DFT results

Formula	Symmetry	System	Theory	Result
tetragonal HfMn3	#107	double counting: fixed, bands: r2scan, kelvin: 600	r²SCAN+DMFT at 600 K with a fixed double counting	relative change in resistivity for a tenfold reduction in the assumed scattering rate 7 %; thermoelectric power factor S²σ of the paramagnetic phase at 600 K from DMFT 0.6 μW/(cm K²); paramagnetic DMFT electronic thermal conductivity at 600 K 13.2 W m-1 K-1
hexagonal NdMn6Ge6	#191	-	r²SCAN+DMFT at 600 K with a fixed double counting	relative change in resistivity for a tenfold reduction in the assumed scattering rate 3 %; thermoelectric power factor S²σ of the paramagnetic phase at 600 K from DMFT 0.1 μW/(cm K²); paramagnetic DMFT electronic thermal conductivity at 600 K 7.4 W m-1 K-1
trigonal VFe4Co	#156	double counting: fixed, bands: r2scan, kelvin: 600	r²SCAN+DMFT at 600 K with a fixed double counting	relative change in resistivity for a tenfold reduction in the assumed scattering rate 13 %; thermoelectric power factor S²σ of the paramagnetic phase at 600 K from DMFT 2.6 μW/(cm K²); paramagnetic DMFT electronic thermal conductivity at 600 K 18.4 W m-1 K-1
MnPtZn2	Pmmn	-	r²SCAN+DMFT at 600 K with a fixed double counting	relative change in resistivity for a tenfold reduction in the assumed scattering rate 3 %; thermoelectric power factor S²σ of the paramagnetic phase at 600 K from DMFT 1.1 μW/(cm K²); paramagnetic DMFT electronic thermal conductivity at 600 K 9.8 W m-1 K-1
orthorhombic TiCo5	#65	-	r²SCAN+DMFT at 600 K with a fixed double counting	relative change in resistivity for a tenfold reduction in the assumed scattering rate 58 %
monoclinic Mn2FeAl3	#12	double counting: fixed, bands: r2scan, kelvin: 600	r²SCAN+DMFT at 600 K with a fixed double counting	relative change in resistivity for a tenfold reduction in the assumed scattering rate 8 %; thermoelectric power factor S²σ of the paramagnetic phase at 600 K from DMFT 0.0 μW/(cm K²); paramagnetic DMFT electronic thermal conductivity at 600 K 10.4 W m-1 K-1
Cr3MnAl2	P4mm	-	r²SCAN+DMFT at 600 K with a fixed double counting	relative change in resistivity for a tenfold reduction in the assumed scattering rate 64 %
orthorhombic CoNi2B	#62	-	r²SCAN+DMFT at 600 K with a fixed double counting	relative change in resistivity for a tenfold reduction in the assumed scattering rate 37 %; paramagnetic DMFT electronic thermal conductivity at 600 K 20.9 W m-1 K-1
LuMnGe2	Cmmm	-	r²SCAN+DMFT at 600 K with a fixed double counting	relative change in resistivity for a tenfold reduction in the assumed scattering rate 1 %; thermoelectric power factor S²σ of the paramagnetic phase at 600 K from DMFT 0.3 μW/(cm K²); paramagnetic DMFT electronic thermal conductivity at 600 K 6.1 W m-1 K-1